HSE06 predicts that a pair made of a nitrogen substitutional on oxygen and the hydrogen interstitial in monoclinic ZrO2 in P2_1/c (charge +1, spin 1/2, on the O site with 3 Zr at a mean 2.09 Å, about C1 symmetry, nucleus: Zr with 6 O at 2.05 to 2.23 Å and 1 N at 2.37 Å, 2.37 Å from the atom with the most spin) (remark: this charge is never the stable one; the isotropic part is numerically unsure by about 3 MHz; the isotropic part lacks core polarization) has a principal ⁹¹Zr hyperfine value (smallest in size) of -1.29 MHz, a principal ⁹¹Zr hyperfine value (middle in size) of -1.60 MHz and a principal ⁹¹Zr hyperfine value (largest in size) of -14.3 MHz.

HSE06 gives a lanthanum substitutional on zirconium in HfZrO4 in Pc (polar orthorhombic phase, Hf and Zr in alternate (001) planes, charge 0, spin 1/2, about C1 symmetry, nucleus: Zr with 7 O at 2.02 to 2.28 Å, 2.12 Å from the atom with the most spin) (remark: a lower, rearranged state exists; the isotropic part is numerically unsure by about 3 MHz; the isotropic part lacks core polarization) a principal ⁹¹Zr hyperfine value (smallest in size) of 14.1 MHz, a principal ⁹¹Zr hyperfine value (middle in size) of 16.0 MHz and a principal ⁹¹Zr hyperfine value (largest in size) of 17.1 MHz.